{"formula": "(010) orthorhombic BeZn2S2Te surface", "sg": "No. 44", "case": "slab thickness = 5.9 Å", "xc": "PBE+D3(BJ)", "electron affinity [eV]": 3.94}
{"formula": "hexagonal tin molybdenum sulfide (SnMoS4)", "sg": "No. 187", "case": "neutral S vacancy defect (next to 3 Mo), 24-atom supercell, referenced to the pure elements", "xc": "rev-vdW-DF2", "formation energy [eV]": 3.70}
{"formula": "B1 cadmium monoxide", "xc": "DFT-PBEsol", "density of states within about 0.2 eV of the Fermi level [states/eV per atom]": 0.238, "mean Fermi velocity [10⁵ m/s]": 2.279}
{"formula": "tetragonal Co2Ni2AlIn3 intermetallic", "sg": "No. 107", "xc": "RPBE", "remark": "doubtful: it includes the strain energy of another functional's geometry", "formation energy [eV per atom]": -0.03}
{"formula": "triclinic niobium tungsten molybdenum sulfide (NbWMo2S8)", "sg": "No. 1", "case": "As replacing S (site 5 of 8), on 1 of 24 sublattice sites", "xc": "r2SCAN+D3(BJ)", "substitution energy [eV]": 2.07}
{"formula": "monoclinic SiGe", "sg": "No. 8", "case": "Ga replacing Si (site 2 of 6), on 1 of 18 sublattice sites", "xc": "DFT (LDA)", "substitution energy [eV]": 0.36}
{"formula": "lanthanum bismuth iodide (LaBiI6)", "case": "neutral Bi vacancy defect in a sheet, 32-site supercell", "xc": "hybrid DFT (HSE06)", "electron affinity [eV]": 5.24}
{"formula": "B2 TaW", "case": "neutral W vacancy defect, 32-atom host supercell, W-rich regime", "xc": "BLYP", "remark": "doubtful: it includes the strain energy of another functional's geometry", "formation energy [eV]": 2.40}
{"formula": "TiRuNiAl", "sg": "P4mm", "case": "(110) surface, 10.7 Å film", "xc": "DFT-PBE", "density of states within about 0.2 eV of the Fermi level [states/eV per atom]": 0.438}
{"formula": "orthorhombic potassium sodium lithium telluride (KNaLi2Te2)", "sg": "No. 51", "xc": "DFT-PBEsol", "formation energy [eV per atom]": -1.01}
{"formula": "cubic sodium silver lithium sulfide (Na3AgLi4S4)", "sg": "No. 215", "xc": "HSEsol", "remark": "doubtful: it includes the strain energy of another functional's geometry", "energy of mixing from NaLiS and AgLiS in the F-43m structure [meV/atom]": 1.812}
{"formula": "orthorhombic NbWSSe3", "sg": "No. 25", "case": "Ta replacing Nb (next to 4 S and 2 Se), on 1 of 4 sublattice sites", "xc": "rVV10", "substitution energy [eV]": 0.12}
{"formula": "(010) orthorhombic CdZnSSe surface", "sg": "No. 26", "case": "slab thickness = 14.1 Å", "xc": "DFT (r2SCAN)", "electron affinity [eV]": 4.03}
{"formula": "(100) ferroelectric orthorhombic hafnium(IV) oxide surface", "case": "slab thickness = 10.4 Å", "xc": "PW91", "remark": "doubtful: the cells may differ in a second way, such as a distortion that only some of them made, so their differences needn't come from the stated change", "electron affinity [eV]": 3.06, "measured": "HfO2 (phase not stated): electron affinity = 2.7 eV"}
{"formula": "corderoite (Hg3S2Cl2)", "sg": "I213", "xc": "DFT (r2SCAN)", "lattice constant a [Å]": 9.051, "measured": "a = 8.94 Å (cubic)"}
{"formula": "cubic Ni7Au intermetallic", "sg": "No. 225", "case": "Co replacing Au, on 1 of 4 sublattice sites", "xc": "DFT-PBEsol", "remark": "doubtful", "spin polarisation near the Fermi level [%]": -62.06, "net spin moment of the cell [μB]": 17.75}
{"formula": "Fe4Co", "sg": "I4/m", "xc": "DFT-PBE", "volume [Å³ per atom]": 11.6}
{"formula": "monoclinic Sn3S5Se", "sg": "No. 8", "case": "nanosheet, 1L", "xc": "PBE+D3(BJ)", "remark": "doubtful", "ionization potential [eV]": 6.25}
{"formula": "trigonal VNbCN", "sg": "No. 156", "case": "Pb replacing Nb, dopant: Pb, 25%", "xc": "revPBE", "density of states within about 0.4 eV of the Fermi level [states/eV per atom]": 0.511}
{"formula": "monoclinic barium nickel arsenide (BaNi2As2)", "sg": "No. 12", "case": "(001) surface plane, slab thickness = 3.9 Å", "xc": "SevenNet-l3i5 (machine-learned potential)", "surface energy [J/m²]": 0.68}
{"formula": "(001) B33 HfNi surface", "case": "slab thickness = 4.1 Å", "xc": "DFT-PBE", "mean distance to the nearest neighbour [Å]": 2.494, "distance between the film's outermost nuclei [Å]": 1.961, "shortest distance between two atoms [Å]": 2.494}
{"formula": "rhombohedral GaBNSb", "sg": "No. 160", "case": "Si replacing B, on 1 of 7 sublattice sites", "xc": "DFT (LDA)", "density of states within about 0.4 eV of the Fermi level [states/eV per atom]": 0.163}
{"formula": "B2 IrAl", "sg": "Pm-3m", "case": "(110) surface, 8.5 Å film", "xc": "DFT-PBEsol", "mean distance to the nearest neighbour [Å]": 2.541, "distance between the film's outermost nuclei [Å]": 6.567, "shortest distance between two atoms [Å]": 2.499}
{"formula": "orthorhombic Ni2GeSi", "sg": "No. 26", "xc": "DFT-PBE", "lowest optical phonon at the zone centre (negative if imaginary) [cm⁻¹]": 119.4}
{"formula": "monoclinic WMoS3Se", "sg": "No. 8", "case": "nanosheet, thickness of 2 layers", "xc": "vdW-DF-cx", "remark": "doubtful", "electron affinity [eV]": 4.47}
{"formula": "rhombohedral magnesium aluminum niobium oxide (Mg2AlNbO6)", "sg": "No. 146", "case": "Ge replacing Al, on 1 of 4 sublattice sites", "xc": "DFT (LDA)", "substitution energy [eV]": 5.01}
{"formula": "(11-20) trigonal MgCdSSe surface", "sg": "No. 156", "case": "slab thickness = 6.2 Å", "xc": "DFT-PBEsol", "electron affinity [eV]": 3.69}
{"formula": "rhombohedral indium aluminum oxide (In3AlO6)", "sg": "No. 146", "case": "Pb replacing Al, on 1 of 4 sublattice sites", "xc": "DFT-PBE", "lattice constant a [Å]": 5.471, "lattice constant c [Å]": 14.50, "mean distance from the doped site to its 6 nearest neighbours [Å]": 2.271, "change in volume per atom [%]": 4.684}
{"formula": "hexagonal WMoS2Se2", "sg": "No. 187", "case": "neutral W vacancy defect, 24-site supercell", "xc": "PBE+D3(BJ)", "remark": "doubtful: the moment doesn't fit the electron count, so bands are partly filled on this k-mesh", "net spin moment of the cell [μB]": 0.735, "largest spin moment on one atom [μB]": 0.086}
{"formula": "orthorhombic magnesium zinc oxide (Mg2ZnO3)", "sg": "No. 71", "xc": "HSE06@PBE", "calculated band gap [eV]": 4.49}
{"formula": "(110) orthorhombic lithium metagermanate surface", "sg": "No. 36", "case": "slab thickness = 4.8 Å", "xc": "DFT-PBEsol", "mean distance to the nearest neighbour [Å]": 1.772, "distance between the film's outermost nuclei [Å]": 4.829, "shortest distance between two atoms [Å]": 1.694}
{"formula": "(0001) trigonal TaGeSi surface", "sg": "No. 153", "case": "slab thickness = 8.9 Å", "xc": "DFT-PBE", "work function [eV]": 4.25}